Computed values

We ran LDA on r2SCAN+rVV10 geometries on a short-circuited metal-insulator-metal stack (metal: Cu(111), insulator: wurtzite GaN(0001)) (8 cation layers, fcc copper pseudomorphic to the film, single ferroelectric domain, abrupt junctions) (remark: the same calculation in HSE06 missed its lab check; in GaN, electron barriers came out too high and hole barriers too low) and found that its electron barrier (interface that the polarization points away from) is 0.89 eV, its electron barrier (interface that the polarization points toward) is 0.95 eV, its hole barrier (interface that the polarization points away from) is 1.08 eV and its hole barrier (interface that the polarization points toward) is 1.02 eV.

When a shorted capacitor of wurtzite Al0.67Sc0.33N (0001) between Pt(111) electrodes (8 cation planes thick, ordered alloy with zigzag chains of the rarer cation, fcc Pt strained to fit the film, abrupt single-domain model, with 1/3 N added for each outermost cation at its top interface, polarized away from the top interface) is calculated with HSE06 band edges on the r2SCAN+rVV10 line-up (remark: this method missed its lab check), the electron barrier (interface that the polarization points away from) is 2.61 eV, the electron barrier (interface that the polarization points toward) is 2.47 eV, the hole barrier (interface that the polarization points away from) is 1.59 eV and the hole barrier (interface that the polarization points toward) is 1.73 eV.

We ran RPBE on r2SCAN+rVV10 geometries on a shorted capacitor of monoclinic (P21/c) ZrO2 (001) between Ti-ended TiN(111) electrodes (8 cation planes thick, clamped to the polar phase's lattice, twofold axis a along the polar phase's long axis, rock-salt TiN strained to fit the film, abrupt single-domain model) (remark: the same calculation in HSE06 missed its lab check) and found that its electron barrier (mean of both interfaces) is 0.38 eV and its hole barrier (mean of both interfaces) is 3.44 eV.

When a wurtzite-phase AlN (0001) layer between two grounded N-terminated MoN (0001) contacts (single-domain film of 8 cation layers, abrupt interfaces, NiAs-type MoN coherently strained to the film) is calculated with r2SCAN+rVV10 (remark: the same calculation in HSE06 missed its lab check; an electrode reconstructed), the electron barrier (interface that the polarization points away from) is 3.17 eV, the electron barrier (interface that the polarization points toward) is 3.94 eV, the hole barrier (interface that the polarization points away from) is 1.77 eV and the hole barrier (interface that the polarization points toward) is 1.01 eV.

When a shorted capacitor of tetragonal (P4mm) KNbO3 (001) between MoO2-ended SrMoO3(001) electrodes (17 cation planes thick, ending in KO, cubic perovskite SrMoO3 strained to fit the film, abrupt single-domain model) is calculated with RPBE on r2SCAN+rVV10 geometries (remark: the same calculation in HSE06 missed its lab check; sensitive to the k-mesh; carriers spilled into the film in r2SCAN+rVV10, so barriers and fields reflect a pinned band edge, not the interface), the electron barrier (interface that the polarization points away from) is -0.01 eV, the electron barrier (interface that the polarization points toward) is -0.44 eV, the hole barrier (interface that the polarization points away from) is 1.65 eV and the hole barrier (interface that the polarization points toward) is 2.08 eV.

When a short-circuited Rh(111)/Hf₀.₅Zr₀.₅O₂(001)/Rh(111) capacitor with a polar Pca2_1 film (ferroelectric: ordered alloy, 8 cation layers, single domain, electrodes: FCC Rh strained to the ferroelectric, interfaces: abrupt, polarization reference: cubic fluorite) is calculated with PBEsol with a finer k-mesh on r2SCAN+rVV10 geometries (remark: the same calculation in HSE06 missed its lab check; the electrode is strained by up to 5.4%), the electron barrier (interface that the polarization points away from) is 2.05 eV, the electron barrier (interface that the polarization points toward) is 2.28 eV, the hole barrier (interface that the polarization points away from) is 2.00 eV and the hole barrier (interface that the polarization points toward) is 1.77 eV.

When a shorted capacitor of wurtzite Al0.67Sc0.33N (0001) between Ti-ended TiN(111) electrodes (8 cation planes thick, ordered alloy with zigzag chains of the rarer cation, rock-salt TiN strained to fit the film, abrupt single-domain model, with 2/3 N added for each outermost cation at its top interface, polarized toward the top interface) is calculated with LDA on r2SCAN+rVV10 geometries (remark: the same calculation in HSE06 missed its lab check; the electrode is strained by up to 5.6%), the electron barrier (interface that the polarization points away from) is 0.43 eV, the electron barrier (interface that the polarization points toward) is 1.42 eV, the hole barrier (interface that the polarization points away from) is 2.37 eV and the hole barrier (interface that the polarization points toward) is 1.38 eV.

We ran TASK on r2SCAN+rVV10 geometries on a shorted capacitor of polar (Pca21) HfO2 (001) between Ta-ended TaC(111) electrodes (8 cation planes thick, rock-salt TaC strained to fit the film, abrupt single-domain model, polarization counted from cubic fluorite) (remark: the same calculation in HSE06 missed its lab check) and found that its electron barrier (interface that the polarization points away from) is 1.82 eV, its electron barrier (interface that the polarization points toward) is 2.47 eV, its hole barrier (interface that the polarization points away from) is 4.05 eV and its hole barrier (interface that the polarization points toward) is 3.40 eV.

We ran spin-polarized r2SCAN+rVV10 on geometries relaxed without spin on tetragonal (P4mm) BaTiO₃(001) sandwiched between SrO-terminated SrIrO₃(001) electrodes under short-circuit conditions (TiO₂-terminated film of 17 cation planes, cubic perovskite SrIrO₃ electrodes coherently strained to the film, sharp interfaces, monodomain) (remark: the same calculation in HSE06 missed its lab check) and found that its electron barrier (interface that the polarization points away from) is 1.02 eV, its electron barrier (interface that the polarization points toward) is 0.39 eV, its hole barrier (interface that the polarization points away from) is 1.19 eV and its hole barrier (interface that the polarization points toward) is 1.82 eV.

When the short-circuited Au/BaTiO₃/Au heterostructure (tetragonal P4mm film, all layers (001)-oriented) (17 cation planes thick, ending in BaO, fcc Au strained to fit the film, abrupt single-domain model) is calculated with PBEsol on r2SCAN+rVV10 geometries (remark: the same calculation in HSE06 missed its lab check), the electron barrier (interface that the polarization points away from) is 1.18 eV, the electron barrier (interface that the polarization points toward) is 0.74 eV, the hole barrier (interface that the polarization points away from) is 0.64 eV and the hole barrier (interface that the polarization points toward) is 1.07 eV.

We ran LDA on r2SCAN+rVV10 geometries on a capacitor at V = 0 (film: wurtzite Al₀.₆₇Sc₀.₃₃N (0001), both electrodes: ZrN (111) with Zr termination) (monodomain ordered-alloy ferroelectric (zigzag minority-cation chains) 8 cation layers thick, B1 ZrN constrained to its in-plane lattice, abrupt interfaces) (remark: the same calculation in HSE06 missed its lab check; a band edge may be pinned at the Fermi level) and found that its electron barrier (interface that the polarization points away from) is 0.58 eV, its electron barrier (interface that the polarization points toward) is 0.18 eV, its hole barrier (interface that the polarization points away from) is 2.09 eV and its hole barrier (interface that the polarization points toward) is 2.49 eV.

We ran spin-polarized r2SCAN+rVV10 on geometries relaxed without spin on the short-circuited Pt/PbTiO₃/Pt heterostructure (tetragonal P4mm film, all layers (001)-oriented) (17 cation planes thick, ending in TiO2, fcc Pt strained to fit the film, abrupt single-domain model, with Sn in place of all the outermost cations at its top interface, polarized away from the top interface) (remark: the same calculation in HSE06 missed its lab check) and found that its electron barrier (interface that the polarization points away from) is 0.72 eV, its electron barrier (interface that the polarization points toward) is 0.54 eV, its hole barrier (interface that the polarization points away from) is 1.33 eV and its hole barrier (interface that the polarization points toward) is 1.50 eV.